Calculated properties

Task: estimate the PBEsol result for Ti3Ru2Pt (P4/mmm).
Answer: formation energy from the elements -0.8 eV atom⁻¹

Q: What does PET-OMat-S (machine-learned potential) give for a neutral In-site vacancy (next to 1 N) in In5NAs4 (I-4, no. 82) (30-atom host supercell, chemical potentials taken from the elemental phases)?
A: The ΔEf is 3.0 eV.

Task: estimate the PBEsol result for a Ru substitutional on Cu in stannite-type SnZnCu2S4 (1 out of 8) (remark: doubtful: the moment doesn't fit the electron count, so bands are partly filled on this k-mesh).
Answer: net spin magnetisation per cell 2.037 μB and largest local magnetic moment (spin contribution) 0.997 μB

Task: estimate the PET-OMAD-S (machine-learned potential) result for a Sn substitutional on Bi in BiGaRbH (P3m1, no. 156) (1 out of 9).
Answer: substitutional energy 0.6 eV